Crystal; Case; Theory; Remark; Result
NH2/CoSi(100), Co/Si-terminated surface; surface cell area 1.17 nm²; rev-vdW-DF2; "the surface itself rearranges; at best metastable in rev-vdW-DF2; a forced packing, past saturation"; "work function at an adsorbate density of 16.2 nm⁻² 2.66 eV; mean atoms-in-molecules (Bader) net charge per adsorbate at 16.2 per square nanometre -0.62 e"
fluorinated rutile TiO2(110) (5.2 terminal F/nm², 5.2 bridging F/nm²); etch step *TiF2 + HF(g) → *TiF2-F + H (on 1 O) (HF splitting its H-F bond), initial bond lengths of one Ti at the site: Ti–O 1.86, 1.90, 1.90, 2.02 Å and Ti–F 1.97, 1.97 Å, 1.15 nm² cell; rev-vdW-DF2//r²SCAN+rVV10; "not checked against measurements; sensitive to the slab's thickness; the surface is metastable, as it has a lower form"; "barrier height measured from the adsorbed state 1.18 eV; energy of the transition state relative to the isolated reactants 0.98 eV; transition-state energy relative to the final state, ETS − EFS 0.38 eV; highest overall barrier between any state and a later state on the energy profile 1.18 eV"
Mg-doped polar orthorhombic Hf0.5Zr0.5O2 (Pca2₁) with Mg on 6.25% of cation sites and charge-compensating vacancies on 3.12% of O sites; unstressed, a single quasi-random Hf15Zr15Mg2O62 supercell, uniform P reversal in which polar and spacer layers trade places; DFT (LDA); not checked against measurements; "switching barrier Eb 49.3 meV per formula unit; energy difference between the reversed and initial states at fixed dopant positions 42.1 meV per formula unit; spontaneous polarization Ps (half the switched charge along c) 47.3 μC cm⁻²"
gas-phase ion-pair formation e⁻ + V(O)Me2 → VMe2⁺ (rearranged) + O⁻ + e⁻; -; ωB97M-V//ωB97X-D3(BJ); "not checked against measurements; unsure, as CCSD(T) disagrees"; thermodynamic energy threshold E_thr at 0 K 11.21 eV